Calculated properties

Crystal  System  Functional  Average Bader charge of Ge [e]  Average Bader charge of Zr [e]  Average Bader charge of O [e]
antipolar orthorhombic (Pbca) ZrO2 with Ge on 6.25% of the cation sites  clamped to the polar phase's (001) plane at +3% biaxial strain, in its own lowest orientation, one quasi-random Zr30Ge2O64 cell  r2SCAN+rVV10  2.45  2.69  -1.34